We ran r²SCAN on Hf2ZrAs [Cmcm] and found that its Hf 5d orbital occupancy per atom is 3.1, its Hf 5d-band center vs. E$_F$ (occupied states) is -1.85 eV, its Zr 4d orbital occupancy per atom is 3.1, its Zr 4d-band center vs. E$_F$ (occupied states) is -1.60 eV, its As 4s orbital occupancy per atom is 1.4 and its As 4s-band center vs. E$_F$ (occupied states) is -12.07 eV.
We ran r²SCAN+rVV10 on C$_{13}$H$_{18}$ClNO [P$\bar{1}$] and found that its C 2p orbital occupancy per atom is 2.9, its occupied C 2p band center relative to the valence band maximum is -4.11 eV, its H 1s orbital occupancy per atom is 0.7, its occupied H 1s band center relative to the valence band maximum is -4.87 eV, its O 2p orbital occupancy per atom is 4.6 and its occupied O 2p band center relative to the valence band maximum is -2.67 eV.